First-principles data

We ran r2SCAN+rVV10 on the reaction Y-O + NH3 → Y-NH2 + H-O of one molecule with one Y-O bond in Y2Si2O7 (amorphous) (one representative 2.37 Å bond, the attacked yttrium having 7 O neighbours and the leaving O having 1 Si and 2 Y neighbours at 87° and 129° from the bond, at the transition state) (remark: a learned potential made the glass; other bonds change too; the attacked bond doesn't fully break) and found that its distance from the attacked Y to the leaving O is 2.68 Å, its distance from the attacked Y to the molecule's N is 2.35 Å, its distance from the molecule's N to the transferred H is 1.73 Å and its distance from the leaving O to the transferred H is 1.01 Å.